Simulation summary

| compound | symmetry | functional | remark | E_f [eV/atom] |
|---|---|---|---|---|
| AuFe | R-3m | RPA@PBEsol | doubtful: it includes the strain energy of another functional's geometry | 0.1 |
| Na2ZnGeTe4 | I-4 | MS2 | doubtful: it includes the strain energy of another functional's geometry | -0.5 |
| AlCu2RhSc4 | R-3m | PET-OMat-S (machine-learned potential) | - | -0.5 |
| Cd2Zn2SSe2Te | Amm2 | MACE-MPA-0 (machine-learned potential) | - | -0.6 |